{"formula": "LaNbRu", "sg": "P4/nmm", "xc": "DFT-r2SCAN", "ω_p [eV]": 4.51, "root-mean-square Fermi velocity [×10⁵ m/s]": 4.24, "figure of merit ρ_0λ [×10⁻¹⁶ Ω m²]": 10.7, "minimum plasma frequency [eV]": 4.34, "maximum plasma frequency [eV]": 4.59, "ρ × λ (best axis) [×10⁻¹⁶ Ω m²]": 10.5}
{"formula": "tetragonal intermetallic V5WRu2", "sg": "I4/mmm", "xc": "DFT-r2SCAN", "ω_p [eV]": 5.03, "root-mean-square Fermi velocity [×10⁵ m/s]": 4.70, "figure of merit ρ_0λ [×10⁻¹⁶ Ω m²]": 10.1, "minimum plasma frequency [eV]": 4.56, "maximum plasma frequency [eV]": 5.25, "ρ × λ (best axis) [×10⁻¹⁶ Ω m²]": 9.53}